Computed values

* interstitial H in amorphous InGaZnO4 of low density (5.53 g/cm³), charge -1, with H bonded to Zn at 1.66 Å, In at 1.87 Å, and 2.50 Å from the nearest O: DFT-r2SCAN (remark: a learned potential made the glass; this method's wavenumbers just missed their lab check) highest harmonic vibrational frequency of H 1591 cm^-1, H Bader charge -0.40 e